Cu₂CdSiSe₂S₂ [#5] / a fit to the RPA's screening (on r²SCAN's bands) / range-separation parameter of the model dielectric function 1.26 Å⁻¹
SrZn₂P₂ [#164] / a fit to the RPA's screening (on r²SCAN's bands) / range-separation parameter of the model dielectric function 1.26 Å⁻¹
CsGeTe₂ [#14] / a fit to the RPA's screening (on r²SCAN's bands) / range-separation parameter of the model dielectric function 1.07 Å⁻¹
LiSi2As3 [Cmc21] / a fit to the RPA's screening (on r²SCAN's bands) / range-separation parameter of the model dielectric function 1.18 Å⁻¹